First-principles data

1. AlNi4Ca2Ge3 [P-4m2]: r²SCAN n(Ge 4p) per atom summed over filled states 3.3, occupied Ge 4p band centre relative to EF -3.27 eV
2. V6HfGe6 [P6/mmm]: r²SCAN n(Ge 4p) per atom summed over filled states 2.9, occupied Ge 4p band centre relative to EF -3.51 eV
3. PdNiSc2 [P4/mmm]: r²SCAN n(Sc 3d) per atom summed over filled states 1.8, occupied Sc 3d band centre relative to EF -2.30 eV, n(Ni 3d) per atom summed over filled states 8.9, occupied Ni 3d band centre relative to EF -1.94 eV, n(Pd 4d) per atom summed over filled states 9.3, occupied Pd 4d band centre relative to EF -3.95 eV
4. Cs5TlBr6 [C2/m]: r2SCAN+rVV10 n(Cs 5p) per atom summed over filled states 6.0, DOS-weighted average of E − E_VBM over occupied Cs 5p states -6.80 eV, n(Tl 6s) per atom summed over filled states 2.0, DOS-weighted average of E − E_VBM over occupied Tl 6s states -3.22 eV, n(Tl 6p) per atom summed over filled states 0.8, n(Br 4p) per atom summed over filled states 5.7
5. In3Rh2Zr3 [P-62m]: r²SCAN n(In 5p) per atom summed over filled states 2.3, occupied In 5p band centre relative to EF -2.82 eV
6. VCdCuO4 [Cmcm]: r²SCAN n(Cu 3d) per atom summed over filled states 9.6, DOS-weighted average of E − E_VBM over occupied Cu 3d states -1.09 eV, n(Cd 4d) per atom summed over filled states 9.9, DOS-weighted average of E − E_VBM over occupied Cd 4d states -8.39 eV, n(V 3d) per atom summed over filled states 3.0, DOS-weighted average of E − E_VBM over occupied V 3d states -5.29 eV
7. Cr8ZnAg3Se16 [R3m]: r²SCAN n(Se 4p) per atom summed over filled states 4.6, occupied Se 4p band centre relative to EF -2.82 eV
8. Mg6SrSi2 [P4/mmm]: r²SCAN n(Si 3p) per atom summed over filled states 4.0, occupied Si 3p band centre relative to EF -2.58 eV